Simulation summary

| crystal | symmetry | theory | remark | calculated bandgap [eV] |
|---|---|---|---|---|
| HoMnO4 | I4_1/amd | HSE | 4f levels left out | 3.10 |
| BaSn3S4 | Cm | an optimally tuned hybrid with spin-orbit coupling | - | 1.74 |
| Sr32TiV7N32 | P1 | HSE | - | 0.72 |
| Hg2Cd3TeSe4 | Imm2 | r2SCAN+rVV10 | - | 0.20 |
| KNa2GdBr6 | R3 | HSE | - | 5.57 |
| Ca2Zn12Al5 | R-3m | DFT-LDA | - | 0.00 |
| Co11ZnGa24 | I4/mmm | r²SCAN | - | 0.00 |
| Al2SiTe | I-42d | evGW0 | - | 1.91 |